Calculated properties

CaF₂, (010) slab, around 7 angstroms thick, outermost fluorine swapped out for bromine | HSEsol | calculated min. direct gap 6.520 eV